## Li6NCl3 (I4/m)
DFT-HSE06 results
calculated E_g: 3.8 eV

## Sr₂CaICl₅ (Pca2₁)
r2SCAN+rVV10 results
remark: without LO-TO splitting
highest-frequency Γ mode without LO–TO splitting: 267 cm⁻¹